Cd4MgSTe2Se2 in C2/m
functional: PBEsol
theoretical band gap: 0.00 eV

Nb2WMo, (110)-oriented slab, thickness ≈ 9 Å, Cr substituted for the outermost Mo
functional: r2SCAN
theoretical band gap: 0.00 eV

Ta8Nb5 in P-1, No. 2, (100) facet, 5.2 Å thick layer
functional: HSE06
theoretical band gap: 0.00 eV

Al3PAs2 in I-4m2, No. 119, (100) facet, 6.0 Å thick layer
functional: HSE06
theoretical band gap: 0.90 eV